Simulation summary

| crystal | symmetry | system | theory | remark | result |
|---|---|---|---|---|---|
| amorphous multicomponent oxide with In, Ga and Zn cations in a mole ratio of 3:1:1 | - | O atom (bonded to 4 In at 2.10 to 2.29 Å), sample 6, generated by quenching, no defect introduced | r2SCAN | such values missed their lab check; a learned potential made the glass | ¹⁷O quadrupolar coupling constant C_Q 2.27 MHz; electric field gradient asymmetry parameter 0.24 |
| IrF6(ads) → IrF5(ads) + F(ads) on Ir(211) at a CO precoverage of 7.3 nm⁻² | - | slab cell with a surface area of 1.09 nm² | optB88-vdW//rev-vdW-DF2 | the same calculation in rev-vdW-DF2 missed its lab check on clean surfaces' barriers; the layer has a lower arrangement that the search missed; the barrier may be too high, as the path starts above the reactants' lowest state; the layer rearranges into a higher form than its reference, and a lower one may exist; any barrier to entering the layer is left out | E_TS − E(gas-phase reactant) -2.15 eV |
| pristine NiSi(010) in the Pnma setting with b as the smallest lattice parameter | - | surface Ni atom (bonded to H and 4 Si, and to Si of the adsorbate; 0.2 Å above the adsorbate-free surface's top heavy atom) beside intact adsorbed SiH3(NEt2), at a coverage of 0.89/nm² | r2SCAN ΔSCF on r2SCAN+rVV10 geometries | its lab check passed, but had no case like this; the thin slab distorts; the surface is metastable, as it has a lower form | XPS chemical shift of Ni 2p3/2 from the substrate component 0.03 eV; Ni 2p3/2 XPS shift due to initial-state effects, measured from the substrate's own peak -0.08 eV; final-state (screening) contribution to the Ni 2p3/2 binding energy shift from the substrate line 0.11 eV |
| amorphous In-Ga oxide (In:Ga = 3:1) | - | O atom (bonded to 3 In and 1 Ga at 1.94 to 2.26 Å), defect-free, quenched sample 8 | HSE06 on r2SCAN geometries | such values missed their lab check; a learned potential made the glass | ¹⁷O quadrupolar coupling constant C_Q 1.93 MHz |
| (001)-oriented ferroelectric BaTiO3 film (P4mm) sandwiched between short-circuited VN(001) electrodes | - | 16 cation planes thick, ending in TiO2 below and BaO above, rock-salt VN strained to fit the film, abrupt single-domain model, polarized away from the top interface | LDA on r2SCAN+rVV10 geometries | the same calculation in HSE06 missed its lab check; carriers spilled into the film in r2SCAN+rVV10, so barriers and fields reflect a pinned band edge, not the interface | n-type Schottky barrier with polarisation pointing away from the interface -0.44 eV; electron SBH at the interface on the head side of the polarization vector -0.11 eV; E_F − E_V at the interface that the polarisation points away from 2.22 eV; p-type Schottky barrier with polarisation pointing towards the interface 1.89 eV |
| bilayer of H-WSTe (S-W-Te from the bottom) in AbA AbA stacking | - | site letters run upward through the stack, cations lowercase and anions uppercase | optB86b-vdW | not checked against measurements; rough, as the gap is nearly or fully closed; sensitive to the choice of valence shells | ΔE_tot w.r.t. AbA BcB stacking 83.33 meV per unit cell; interlayer separation measured between the facing planes of atoms 3.846 Å |
| gaseous SiH3(Me-amd) | - | name: (N,N'-dimethylacetamidinato)silane | G0W0@ωB97X-D3(BJ)//ωB97X-D3(BJ) | - | binding energy of occupied level 13 counted down from the HOMO, degenerate levels counted once 17.0 eV; binding energy of occupied level 14 counted down from the HOMO, degenerate levels counted once 18.7 eV |
| m-HfO2 | - | Zr_Hf–Ba_Hf, charge -2, atom: Ba with 7 O at 2.36 to 2.61 Å, part of the defect | HSE06 ΔSCF on r2SCAN geometries | such values missed their lab check, which had only other elements | Ba 3d binding energy minus that of barium substituting for hafnium in charge state -2 0.04 eV |
| Si3H8 adsorbed on Si-terminated NbSi2(10-12) precovered with 7.8 CH3O per nm² | - | 1.53 nm² cell | rev-vdW-DF2 | this method missed its lab check on clean surfaces; the surface itself rearranges; an adsorbed state may be short-lived; it may split as it lands | E_ad (negative = bound) -0.36 eV |
| amorphous Ga-Zn oxide (Ga:Zn = 1:1) | - | O atom (bonded to 1 Ga and 2 Zn; 3.68 Å from the defect) at interstitial H (charge -1; as a hydroxyl; nearest metals Zn at 2.4 Å, Zn at 2.4 Å, Zn at 2.5 Å, Zn at 2.6 Å and Ga at 2.7 Å) | r2SCAN | such values missed their lab check; a learned potential made the glass; metals trap two of the electrons; includes a lasting rearrangement of the glass | ¹⁷O quadrupolar coupling constant C_Q 4.04 MHz; electric field gradient asymmetry parameter 0.61 |
| hydroxylated SnO2(rutile)(110), 4.7 nm⁻² terminal / 4.7 nm⁻² bridging OH, with 7.0 nm⁻² OH → Br | - | reaction OH(surface) + 1/2 Br2(g) → Br(surface) + 1/2 O2(g) + 1/2 H2(g), 1.29 nm² slab cell | RPBE//r2SCAN+rVV10 | not checked against measurements; sensitive to the slab's thickness | average reaction energy from zero to this coverage 1.89 eV |
| Mg-Hf co-doped wurtzite AlN with 8.33% Mg and 8.33% Hf on the cation sites | - | (0001) epitaxial film, 0% biaxial strain, alloy modeled by one Al40Mg4Hf4N48 SQS, polarization reversal of 48 formula units along the lowest path found without constraints | r2SCAN | not checked against measurements | transition-state energy for polarization switching, relative to the initial polar state 78.2 meV per formula unit |
| Al(C2H5)2(EtCp) adsorbed on Al-terminated Ni2Al3(10-11) | - | - | r2SCAN+rVV10//rev-vdW-DF2 | the same calculation in rev-vdW-DF2 missed its lab check on binding energies; an adsorbate's ring lies on the surface, and has nearly left its metal | harmonic Gibbs free energy of adsorption at 10 Pa and 200 °C -0.79 eV; harmonic Gibbs free energy of adsorption at 10 Pa and 300 °C -0.49 eV; harmonic Gibbs free energy of adsorption at 10 Pa and 400 °C -0.18 eV |
| aqueous-phase [Hg(SO4)(OH)(H2O)2]− | - | distorted seesaw, singlet, ligand bound by 1 sulfuryl O; ligand, in any protonation state: sulfate | ωB97M-V/SMD//B3LYP-D4 with no outer waters | - | Hg IAO atomic charge 1.37 e; sum of IAO partial charges over the atoms of the SO4 ligand -1.62 e; IAO fragment charge of the hydroxido ligand -0.65 e; average H2O ligand charge (IAO) -0.05 e; IAO charge on the most positive H 0.410 e |
| hexagonal La2O3 | #164 | N_O defect, total magnetic moment 2 μB for q = +3 and 1 μB for q = +2 | HSE06 | one charge is never the lowest (negative U); such values missed their lab check | energy released on relaxing charge state +3 from the equilibrium geometry of charge state +2 to its own 1.32 eV; Huang–Rhys S of the final charge state +3 after a vertical transition at the geometry of charge state +2 52; effective vibrational quantum ħΩ at charge +3 along the generalized coordinate Q between charge states +3 and +2 21 meV; energy released on relaxing charge state +2 from the equilibrium geometry of charge state +3 to its own 1.29 eV; Huang–Rhys S of the final charge state +2 after a vertical transition at the geometry of charge state +3 55; effective vibrational quantum ħΩ at charge +2 along the generalized coordinate Q between charge states +3 and +2 20 meV |
| clean Ni(111) single-crystal surface | - | ordered monolayer of the phosphonic acid C10H6F17O3P (R-PO(OH)2 → RPO3H* + ½ H2, R = 1H,1H,2H,2H-perfluorodecyl), 2.4 molecules per square nanometre, with 1 in the computational cell | BEEF-vdW on rev-vdW-DF2 geometries | this kind of calculation missed its lab check; such changes were mostly too negative | WF shift vs. uncoated substrate 0.32 eV |
| silicon (100)-(2×1) surface with one OH group and one hydrogen atom per dimer and the groups lined up on one side of the row | - | band of the bend of OH bonded to Hf and Si (one mode per cell) at the reacting site before the step O-H* + O-HfCl3* → (O)2HfCl2* + HCl (earlier: HfCl4 binds at O-H and loses Cl as HCl), 1.2 nm² per periodic cell | rev-vdW-DF2 | - | harm. freq. 963 1/cm |
| Si–Ge bond cleavage in SiF3-Ge(GeH3)3 (a cluster model of SiGe) by OH⁻ in aqueous solution | - | 3 additional explicit water molecules, 1 M etchant, associative mechanism | r2SCAN-D4/SMD//B3LYP-D4 | this method missed its lab check; the change with temperature is unreliable; rough, as its top isn't a saddle; ωB97M-V's barriers for Ge and SiGe are far above those from measured etch rates | log10 of the pseudo-first-order Eyring rate constant per bond in s⁻¹ at 80 °C and 1 mol/L etchant 6.0 |
| monoclinic ZrO2 | P21/c | Ga on Zr's site next to Ga on Zr's site, charge -1, spin 1/2, about C1 symmetry, nucleus: O with 1 Ga at 1.91 Å and 2 Zr at 2.17 to 2.22 Å, 2.5 Å from the atom with the most spin | r2SCAN on HSE06 geometries | this charge is never the stable one | ¹⁷O quadrupole coupling constant -3.69 MHz; atomic spin population (Voronoi partitioning) 0.148 electrons |
| BSG dielectric containing four boron atoms per 15 silicon atoms (represented by Si30B8O72) | - | one N2 molecule, at one cell's bottleneck, in a ring of 8 Si, 2 B and 10 O atoms, centred 1.86 Å from the nearest atom of the undisturbed glass, closest contact N to O 2.54 Å | r2SCAN on r2SCAN+rVV10 geometries | not checked against measurements; the glass is a bond-switching model | energy barrier for permeation from the gas phase to the highest saddle point on the most favourable path through the glass 1.34 eV; E_a for diffusion (highest transition state on the easiest route through the glass vs. the most stable site) 1.42 eV |
| clean TiN(100) surface | - | S atom (bonded to C, and to Ti of the surface) of intact adsorbed COS, at a coverage of 0.86/nm² | r2SCAN ΔSCF on r2SCAN+rVV10 geometries | its lab check passed, but had no case like this | S 2p3/2 BE (vs. E_F, one-point calibration to experiment) 161.87 eV |
| bare rutile GeO2(110) | - | etch step *Ge + *OH + HCl(g) → *Ge-Cl + H2O(g) (HCl turning OH into H2O; once the site has reacted with 1 HCl), 1.07 nm² cell | RPBE//r2SCAN+rVV10 | not checked against measurements; a better way to the gas may need less; sensitive to the slab's thickness | overall energy barrier (largest increase from any state to a subsequent one, including desorption) 1.27 eV |
| amorphous indium zinc oxide with an atomic In:Zn ratio of 2:1 | - | In atom (bonded to 6 O at 2.12 to 2.35 Å), sample 5, generated by quenching, no defect introduced | r2SCAN | such values missed their lab check, which had only other elements; a learned potential made the glass | nuclear quadrupole interaction constant C_Q(¹¹⁵In) 133 MHz; electric field gradient asymmetry parameter 0.86 |
| single Re adatom on 1L h-BN | - | unreacted adsorbed state | rev-vdW-DF2 | the same calculation in r2SCAN+rVV10 missed its lab check | atomic binding energy to the surface, referenced to the atom in vacuum (positive if bound) 0.19 eV |
| polar orthorhombic (Pca21) Hf0.5Zr0.5O2 with Lu on 6.25% of the cation sites and compensating vacancies on 1.56% of the O sites | - | (001) layer under equibiaxial strain of 0%, one Hf15Zr15Lu2O63 special quasi-random cell, domain-wall-free switching with interchange of spacer and polar sublayers | r2SCAN+rVV10 | - | volume per cation site at the transition state 33.77 Å3; computed E_gap (at the transition state) 4.12 eV |
| amorphous gallium zinc oxide with an atomic Ga:Zn ratio of 1:5 | - | O atom (bonded to 1 Ga and 3 Zn at 1.97 to 2.00 Å), sample 6, generated by quenching, no defect introduced | r2SCAN | such values missed their lab check; a learned potential made the glass; the sign means little, as η is near 1 | ¹⁷O quadrupolar coupling constant C_Q 2.87 MHz; electric field gradient asymmetry parameter 0.95 |
| amorphous multicomponent oxide with In, Ga and Zn cations in a mole ratio of 10:1:1 | - | O atom (bonded to 2 In and 1 Ga at 1.82 to 2.13 Å), sample 5, generated by quenching, no defect introduced | r2SCAN | such values missed their lab check; a learned potential made the glass | ¹⁷O quadrupolar coupling constant C_Q 5.77 MHz; electric field gradient asymmetry parameter 0.48 |
| gaseous SiH(NEt2) | - | name: (diethylamido)hydridosilicon | binary-encounter-Bethe (BEB) theory on G0W0 levels//ωB97X-D3(BJ) | not checked against measurements | total ionisation cross section σ_ion for 70 eV electrons 18.2 Å²; total ionisation cross section σ_ion for 100 eV electrons 17.4 Å²; total ionisation cross section σ_ion for 200 eV electrons 13.5 Å²; total ionisation cross section σ_ion for 500 eV electrons 7.76 Å²; total ionisation cross section σ_ion for 1000 eV electrons 4.67 Å² |
| the aqueous cleavage of the Si-O bond of Si(NH2)2(OH)-OSiH3 (a cluster model of silicon oxynitride) by H2PO4⁻ | - | 3 further explicit waters, etchant at 1 mol/L, associative path | B3LYP-D4/C-PCM | this method missed its lab check; probably overstates the barrier, as another protonated group would leave first | Gibbs free energy increase at 25 °C between the two points that define the ωB97M-V barrier 59.4 kJ mol⁻¹ |
| amorphous gallium zinc oxide with an atomic Ga:Zn ratio of 5:1 | - | O atom (bonded to 3 Ga at 1.87 to 1.92 Å) (the lower in coupling of 2 such), sample 5, generated by quenching, no defect introduced | HSE06 on r2SCAN geometries | such values missed their lab check; a learned potential made the glass | ¹⁷O quadrupolar coupling constant C_Q 5.42 MHz |
| amorphous multicomponent oxide with In, Ga and Zn cations in a mole ratio of 1:3:6 | - | O atom (bonded to 3 In and 1 Zn; 3.81 Å from the defect) at an O vacancy (charge +2; the missing O was bonded to 1 Ga and 3 Zn; nearest metals Zn at 2.0 Å, Zn at 2.1 Å, Zn at 2.1 Å, Ga at 2.5 Å and Zn at 3.2 Å) | r2SCAN | such values missed their lab check; a learned potential made the glass | ¹⁷O quadrupolar coupling constant C_Q 3.53 MHz; electric field gradient asymmetry parameter 0.45 |
| (0001) face of beta-Si3N4 carrying 6.0 OH sites and 6.0 NH sites per nm² | - | band of the Si-O stretch of OH bonded to Si (the higher in wavenumber of 2 such; one mode per cell), 1.5 nm² per periodic cell | rev-vdW-DF2 | such values missed their lab check in r2SCAN+rVV10 | harm. freq. 918 1/cm |